When a neutral In antisite on the Bi site in AuBiCuIn [P3m1] (36 atoms per supercell, pure elements as reference) is calculated with vdW-DF3-opt1 (remark: doubtful: it includes the strain energy of another functional's geometry), the E$_{form}$ is -0.27 eV.

When a Ge dopant on a Si site in Ca$_{2}$Pd$_{6}$Si [R$\bar{3}$m] (1 out of 4) is calculated with DFT-PBEsol, the energy of substitution is 0.80 eV.

We ran HISS on the (110) facet of PbSr$_{2}$ [Pnma] (9.1 Å thick) (remark: doubtful: it includes the strain energy of another functional's geometry) and found that its surface energy is 0.60 J/m².

We ran DFT-r2SCAN on a neutral vacancy on the Mo sublattice in Mo$_{2}$Nb$_{3}$W$_{3}$ [R$\bar{3}$m] (32-site supercell) (remark: doubtful: the average over energy may be far from the value at the Fermi level itself, and can even change the other way) and found that its DOS within ~0.4 eV of E$_{F}$ is 0.638 states/eV per atom.

We ran DFT (LDA) on CIn$_{2}$Ni$_{6}$ [Fm$\bar{3}$m] and found that its DOS within ~0.4 eV of E$_{F}$ is 0.530 states/eV per atom.

When IrPS$_{3}$Se [C2/m] is calculated with rVV10, the bulk elastic modulus is 40 GPa.

We ran DFT-r2SCAN on As$_{2}$MnPdSr [I$\bar{4}$m2] and found that its atomic volume is 20.7 Å^3/atom.

When the neutral O interstitial in Se$_{2}$TeZn$_{3}$ [P3m1] (48 atoms per supercell, pure elements as reference) is calculated with rev-vdW-DF2 (remark: doubtful: it includes the strain energy of another functional's geometry), the E$_{form}$ is -0.48 eV.

We ran PET-MAD-S 1.6 (machine-learned potential) on the (10$\bar{1}$0) facet of Mo$_{2}$Nb [P$\bar{3}$m1] (15.5 Å thick) and found that its surface energy is 2.96 J/m².

When C$_{5}$Nb$_{2}$Ti$_{3}$ [C2/m] is calculated with SevenNet-l3i5 (machine-learned potential), the atomic volume is 10.7 Å^3/atom.

We ran MACE-MPA-0 (machine-learned potential) on the neutral O interstitial in Br$_{4}$CaSn [C2/m] (36 atoms per supercell, pure elements as reference) (remark: doubtful: it includes the strain energy of another functional's geometry) and found that its E$_{form}$ is -0.11 eV.

When Mo$_{2}$Si$_{6}$W [Fmmm] is calculated with DFT-HSE06, the theoretical bandgap is 0.00 eV.

We ran DFT-r2SCAN on a neutral Sc vacancy in ScNi2Ga [Fm-3m] (32-atom cell) and found that its mean outward displacement of first-shell atoms from the defect site is -0.231 Å and its maximum change in position of a host atom is 0.231 Å.

When BGa$_{2}$MnTiY$_{2}$ [Cm] is calculated with DFT-HSE06, the formation energy per atom is -0.40 eV atom⁻¹.

We ran DFT-PBEsol on As$_{2}$Ca [P2$_{1}$/m] and found that its atomic volume is 22.0 Å^3/atom.

We ran DFT-HSE06 on IrRu$_{5}$ [P$\bar{6}$2m] and found that its DOS within ~0.2 eV of E$_{F}$ is 0.604 states/eV per atom.

We ran HSE12 on a Sb dopant on a Se site (site 7 of 7) in Cd$_{4}$Se$_{7}$TeZn$_{4}$ [P3m1] (14.3% Sb doping) and found that its theoretical energy gap between occupied and unoccupied states is 0.000 eV.

When a neutral Ca vacancy (next to 2 Ba, 6 Ca and 4 Sr) in Ba3Sr3Ca8 [P-1] (28-atom cell, from the pure elements) is calculated with DFT-r2SCAN, the E$_{form}$ is 1.10 eV.

When CoFe$_{5}$ [P$\bar{3}$m1] is calculated with MACE-MPA-0 (machine-learned potential), the formation energy per atom is -0.02 eV atom⁻¹.

We ran HSE03 on a S dopant on a Cl site in Cl$_{6}$Fr$_{2}$Ta [Fm$\bar{3}$m] (1 out of 24) (remark: doubtful: the cells may be in different spin or electronic states, so their differences needn't come from the stated change) and found that its DOS within ~0.4 eV of E$_{F}$ is 0.549 states/eV per atom.

When Ca3Ag6SnSi5 [Fmm2] is calculated with HISS, the theoretical bandgap is 0.00 eV.

We ran DFT-PBEsol on a neutral vanadium antisite on the Cr site in CrMnV$_{2}$ [Fm$\bar{3}$m] (32 atoms per supercell, pure elements as reference) and found that its E$_{form}$ is 0.10 eV.

When the (100) facet of AgAl [P4/nmm] (4.3 Å thick) is calculated with DFT-HSE06 (remark: doubtful: it includes the strain energy of another functional's geometry), the surface energy is 1.02 J/m².

When an Y dopant on a La site (4-fold site) in La$_{5}$Ru$_{2}$Sn [Fmmm] (1 out of 20) is calculated with DFT-PBEsol, the energy of substitution is -0.03 eV.

Measurements on Se2Si (phase not stated) find a band gap of 2.4 eV. We ran HSE06+D3 on Se$_{2}$Si [P2$_{1}$/c] and found that its theoretical largest E$_{g}$ near the Fermi energy is 3.449 eV and its theoretical energy gap between occupied and unoccupied states is 3.449 eV.

When a (110) film of AuTiZn$_{2}$ (~9 Å thick, outermost Zn replaced by Cd) is calculated with rVV10, the DOS within ~0.2 eV of E$_{F}$ is 0.600 states/eV per atom.

When a neutral Sc antisite on the Ir site (site 1 of 3) in Ir$_{5}$PtSc$_{6}$ [Cmmm] (36 atoms per supercell, pure elements as reference) is calculated with DFT-PBEsol, the E$_{form}$ is 2.54 eV.

We ran DFT-PBEsol on the (001) facet of CHf$_{2}$Ni [Cmcm] (10.1 Å thick) and found that its work function φ is 3.79 eV.

When the (001) facet of low-cristobalite BeF$_{2}$ (6.6 Å thick) is calculated with WC, the IP is 8.54 eV.

When a (100) film of B$_{2}$IrNi$_{3}$ (approximately 11 Å thick, {111} in cubic notation, with palladium replacing the outermost iridium) is calculated with DFT-HSE06, the theoretical bandgap is 0.00 eV.

We ran DFT-HSE06 on Ge$_{2}$O$_{8}$TiZr [Cmm2] and found that its theoretical bandgap is 3.62 eV.

When a neutral Zn vacancy (site 5 of 8) in Zn8S3Te5 [Pm] (32-atom cell) is calculated with DFT-HSE06 (remark: doubtful: the run may have ended in a false, metastable or unconverged electronic or spin state), the theoretical largest E$_{g}$ near the Fermi energy is 1.478 eV and the theoretical energy gap between occupied and unoccupied states is 0.000 eV.